DFT results

reconstructed clean m-HfO2(001) surface, one impact of a neutral 25 eV Ar atom, incident normal to the surface, aimed at a point 0.1 Å from the highest Hf atom, on a line 1.72 Å from O at the top and 0.10 Å from Hf 0.9 Å under the top, slab at 0 K, depths below the host's highest atom, with negative values above it by r2SCAN molecular dynamics (remark: one trajectory, not a mean) -> nearest-neighbor distance of the projectile at t = 1.2 fs 3.87 angstrom, nearest-neighbor distance of the projectile at t = 7.1 fs 3.30 angstrom, nearest-neighbor distance of the projectile at t = 13 fs 2.77 angstrom, nearest-neighbor distance of the projectile at t = 18.9 fs 2.32 angstrom, nearest-neighbor distance of the projectile at t = 26.2 fs 1.74 angstrom, nearest-neighbor distance of the projectile at t = 30.2 fs 1.57 angstrom
rearranged amorphous Si3N4 with NH2 and NH groups, one impact of a neutral 5 eV Cl atom, normal incidence, aimed 0.1 Å from the highest Si atom, on a line passing 0.60 Å from H 0.7 Å above the top and 0.66 Å from N at the top, slab at 0 K, depth measured below the host's highest atom, negative above it by r2SCAN molecular dynamics (remark: one trajectory, not a mean; a learned potential made the glass) -> nearest-neighbor distance of the projectile at t = 99.2 fs 1.94 angstrom, nearest-neighbor distance of the projectile at t = 115.4 fs 2.11 angstrom, nearest-neighbor distance of the projectile at t = 156.1 fs 2.06 angstrom, nearest-neighbor distance of the projectile at t = 196.1 fs 2.17 angstrom, nearest-neighbor distance of the projectile at t = 236.7 fs 2.07 angstrom, nearest-neighbor distance of the projectile at t = 277.3 fs 2.00 angstrom
freestanding 1L h-BN, one impact of a neutral 5 eV Cl atom, 0° incidence (along the normal), aimed 0.1 Å from the top B atom, passing a top B at 0.10 Å and a top N at 1.38 Å, slab temperature 0 K, depths from the uppermost host atom, positive into the slab by r2SCAN molecular dynamics (remark: one trajectory, not a mean) -> nearest-neighbor distance of the projectile at t = 1.3 fs 3.53 angstrom, nearest-neighbor distance of the projectile at t = 13.1 fs 2.89 angstrom, nearest-neighbor distance of the projectile at t = 24.9 fs 2.24 angstrom, nearest-neighbor distance of the projectile at t = 39.2 fs 1.58 angstrom, nearest-neighbor distance of the projectile at t = 41.2 fs 1.57 angstrom, nearest-neighbor distance of the projectile at t = 81.5 fs 2.87 angstrom
bare TiN(100) surface, one impact of a neutral 50 eV Ar atom, incident at 55° from the normal, on a line that passes 1.89 Å from N at the top and 1.72 Å from Ti 0.2 Å below the top, slab at 0 K, depths below the host's highest atom, negative above it by r2SCAN molecular dynamics (remark: one trajectory, not a mean) -> nearest-neighbor distance of the projectile at t = 26.1 fs 2.07 angstrom, nearest-neighbor distance of the projectile at t = 30.5 fs 2.01 angstrom, nearest-neighbor distance of the projectile at t = 43 fs 1.53 angstrom, nearest-neighbor distance of the projectile at t = 60.7 fs 2.04 angstrom, nearest-neighbor distance of the projectile at t = 86.8 fs 3.10 angstrom, nearest-neighbor distance of the projectile at t = 106.1 fs 4.21 angstrom
Cl-covered Si0.5Ge0.5(100)(2×1) (two Cl per dimer, one on each atom), one impact of a neutral 50 eV Kr atom, θ_i = 0°, b = 0.53 Å from Cl at +2.0 Å and 1.22 Å from Ge at 0 Å relative to the top, T_slab = 0 K, depth positive below the host's top atom and negative above by r2SCAN molecular dynamics (remark: one trajectory, not a mean) -> nearest-neighbor distance of the projectile at t = 0.8 fs 3.80 angstrom, nearest-neighbor distance of the projectile at t = 6.7 fs 3.18 angstrom, nearest-neighbor distance of the projectile at t = 12.6 fs 2.56 angstrom, nearest-neighbor distance of the projectile at t = 18.6 fs 1.99 angstrom, nearest-neighbor distance of the projectile at t = 25.3 fs 1.62 angstrom, nearest-neighbor distance of the projectile at t = 26.4 fs 1.61 angstrom
bare amorphous InGaZnO4, one impact of a neutral 25 eV Ar atom, normal incidence, impact parameters 1.57 Å to Ga (1.9 Å deep) and 1.76 Å to O (2.2 Å deep), slab at 0 K, depth measured from the topmost host atom, positive inward by r2SCAN molecular dynamics (remark: one trajectory, not a mean; a learned potential made the glass) -> nearest-neighbor distance of the projectile at t = 31.7 fs 1.84 angstrom, nearest-neighbor distance of the projectile at t = 38.5 fs 2.17 angstrom, nearest-neighbor distance of the projectile at t = 60.5 fs 1.90 angstrom, nearest-neighbor distance of the projectile at t = 100.4 fs 2.44 angstrom, nearest-neighbor distance of the projectile at t = 155.4 fs 2.42 angstrom, nearest-neighbor distance of the projectile at t = 255.9 fs 2.53 angstrom